{"compound": "monoclinic AlSc2N3", "space_group": "#12", "method": "PET-OMAD-S (machine-learned potential)", "lowest optical phonon at the zone centre (negative if imaginary) [cm⁻¹]": 162.5}